Calculations on Mo1 Si1 [P213, No. 198] with vdW-DF-C09 yield a lowest zone-centre optic mode frequency (negative when imaginary) of 131.5 cm^-1.

Calculations on Sc2HfPt3 [Immm] with PBEsol yield a cell volume per atom of 18.2 Å³ per atom.